Simulation summary

hafnium tin selenide (Hf₃SnSe₈), sheet by PBEsol (remark: doubtful: the cell and its end members may not have kept one structure) => mixing energy relative to isostructural SnSe₂ and HfSe₂ sheets 39.18 meV atom⁻¹